ZrTiSi4 (space group F222, No. 22), +0.8% (010) biaxial strain by GGA-PBE => volume 16 Å3/atom
AlBAs2 (space group R3m, No. 160), +3.6% uniaxial strain parallel to [1-100] by GLLB-SC => directional harmonic mean hole mass ⟨1/mh*⟩⁻¹ 0.184 m_0